{"compound": "Y3MgCu2", "space_group": "P4/mmm", "method": "DFT-r2SCAN", "energy of formation [eV per atom]": -0.2}
{"compound": "YPt₂O₄", "space_group": "I4₁/a", "method": "DFT-r2SCAN", "energy of formation [eV per atom]": -1.8}
{"compound": "Ba₂Cr₇O₁₄", "space_group": "R3̄m", "method": "r2SCAN+U", "energy of formation [eV per atom]": -2.5}
{"compound": "CuSc₂SeS₃", "space_group": "R3̄m", "method": "DFT-r2SCAN", "energy of formation [eV per atom]": -1.5}
{"compound": "C₁₆H₁₀F₁₀KNO", "space_group": "P1̄", "method": "r2SCAN+rVV10", "energy of formation [eV per atom]": -0.6}
{"compound": "TaNbB₃", "space_group": "Cmcm", "method": "DFT-r2SCAN", "energy of formation [eV per atom]": -0.8}
{"compound": "BaInIrO₆", "space_group": "P312", "method": "DFT-r2SCAN", "energy of formation [eV per atom]": -1.5}
{"compound": "Rb₇EuFe₆O₂(PO₄)₈", "space_group": "P1̄", "method": "r2SCAN+U", "energy of formation [eV per atom]": -2.4}
{"compound": "Cu₁₂Ga₃Al", "space_group": "P4/mmm", "method": "DFT-r2SCAN", "energy of formation [eV per atom]": -0.1}
{"compound": "La₈Pd₅Pt", "space_group": "I4̄", "method": "DFT-r2SCAN", "energy of formation [eV per atom]": -0.8}
{"compound": "MnBrCl", "space_group": "C2/m", "method": "r2SCAN+U+rVV10", "energy of formation [eV per atom]": -1.4}
{"compound": "CsTiVBr₆", "space_group": "C2", "method": "r2SCAN+U+rVV10", "energy of formation [eV per atom]": -1.5}
{"compound": "SrCa₃Pt₂", "space_group": "Pmc2₁", "method": "DFT-r2SCAN", "energy of formation [eV per atom]": -0.8}
{"compound": "C₁₂H₁₆O₂", "space_group": "P2₁/c", "method": "r2SCAN+rVV10", "energy of formation [eV per atom]": -0.2}
{"compound": "K₂Sn₃I₈", "space_group": "C2/m", "method": "r2SCAN+rVV10", "energy of formation [eV per atom]": -0.9}
{"compound": "SrLaCuGaO₅", "space_group": "Cc", "method": "r2SCAN+U", "energy of formation [eV per atom]": -2.6}
{"compound": "Na₄LiCoF₈", "space_group": "Cmmm", "method": "r2SCAN+U", "energy of formation [eV per atom]": -2.8}
{"compound": "HoIr₃B₂", "space_group": "P6/mmm", "method": "DFT-r2SCAN", "energy of formation [eV per atom]": -0.8}
{"compound": "SrMg₂Zn₂", "space_group": "I4/mmm", "method": "DFT-r2SCAN", "energy of formation [eV per atom]": -0.2}
{"compound": "BiCu₃O₄", "space_group": "Pm3̄n", "method": "r2SCAN+U", "energy of formation [eV per atom]": -0.8}
{"compound": "V₅Mo", "space_group": "P3̄m1", "method": "DFT-r2SCAN", "energy of formation [eV per atom]": -0.1}
{"compound": "Ca₃CuAg", "space_group": "P2₁/m", "method": "DFT-r2SCAN", "energy of formation [eV per atom]": -0.2}
{"compound": "U₂Rh₂In", "space_group": "P4/mbm", "method": "DFT-r2SCAN", "energy of formation [eV per atom]": -0.6}
{"compound": "TaNbCrFe", "space_group": "P4mm", "method": "DFT-r2SCAN", "energy of formation [eV per atom]": 0.0}
{"compound": "Zr₂NbPt", "space_group": "P4/mmm", "method": "DFT-r2SCAN", "energy of formation [eV per atom]": -0.6}
{"compound": "RbIrS2", "space_group": "R-3m", "method": "DFT-r2SCAN", "energy of formation [eV per atom]": -0.8}
{"compound": "K₂Sr₂NpO₆", "space_group": "C2/m", "method": "r2SCAN+U", "energy of formation [eV per atom]": -2.8}
{"compound": "Sc2AsTe", "space_group": "R3m", "method": "DFT-r2SCAN", "energy of formation [eV per atom]": -1.5}
{"compound": "Sc₆PtGe₂Se₃", "space_group": "C2/m", "method": "DFT-r2SCAN", "energy of formation [eV per atom]": -1.4}
{"compound": "Au₆Sn₂Sb", "space_group": "C2/m", "method": "DFT-r2SCAN", "energy of formation [eV per atom]": 0.0}
{"compound": "HfFe₂SiC", "space_group": "Cmcm", "method": "DFT-r2SCAN", "energy of formation [eV per atom]": -0.4}
{"compound": "C₃H₅N₃O₈", "space_group": "Cmc2₁", "method": "r2SCAN+rVV10", "energy of formation [eV per atom]": -0.3}